First-principles data

orthorhombic Ba2SiO4 in Pnma, Mg substituting for Ba (20-fold site), 1 in 8
functional: MACE-MPA-0 (machine-learned potential)
substitution energy: 2.0 eV

ZnInF<sub>6</sub> (11-20) in R-3, no. 148, film thickness 10.5 Å
functional: mTASK
E<sub>vac</sub> − E<sub>F</sub>: 10.3 eV

Zr<sub>3</sub>InC in C2/m, no. 12
functional: r2SCAN meta-GGA
average DOS within approximately ±0.2 eV of the Fermi level: 0.406 states/eV per atom

epsilon-Ti2N in P42/mnm
functional: PBEsol+DMFT
maximum PM-phase persistent d-shell moment: 0.052 μB
largest equal-time local magnetic moment of any d shell: 1.562 μB

Sc2AsTe in P63/mmc, (11-20) surface, 3.9 Å film
functional: HSE12
average DOS within approximately ±0.4 eV of the Fermi level: 0.420 states/eV per atom

rubidium iodate (RbIO<sub>3</sub>) in Pmn2<sub>1</sub>, no. 31, P dopant on an O site (2-fold site), on 1 of 24 sublattice sites
functional: r2SCAN+D3(BJ)-ATM
substitution energy: 4.9 eV

ζ′-Au<sub>5</sub>Sn, Mn dopant on an Au site (next to 9 Au and 3 Sn), on 1 of 20 sublattice sites
functional: HSE06 hybrid DFT
substitution energy: -0.8 eV

HfTaNbN<sub>3</sub> in P3m1, no. 156, neutral O interstitial defect, 48-atom simulation cell
functional: r2SCAN meta-GGA
max. displacement of host atoms: 0.139 Å